Calculated properties

formula & space group & case & method & remark & result \\
\hline
a-Ni$_{36}$Al$_{24}$O$_{40}$ & - & melt-quenched, begun with parallel moments & PBEsol & its elements have begun to separate, so it may depend on the cell's size; one sample has a void; a learned potential made the glass & characteristic distance from Al to its nearest Al neighbour 2.82 angstrom; typical nearest-neighbour distance from Al to Ni 3.06 angstrom; typical nearest-neighbour distance from Al to O 1.75 angstrom; characteristic distance from Ni to its nearest Ni neighbour 2.32 angstrom; typical nearest-neighbour distance from Ni to O 1.98 angstrom; characteristic distance from O to its nearest O neighbour 2.56 angstrom \\
Ni3Al & Pm-3m & antisite disorder, long-range order parameter 0.49, where 1 is ordered and 0 random, begun with parallel moments & PBEsol & - & typical Al–Al NN distance 2.64 angstrom; typical nearest-neighbor distance from Al to Ni 2.41 angstrom; typical Ni–Ni NN distance 2.44 angstrom \\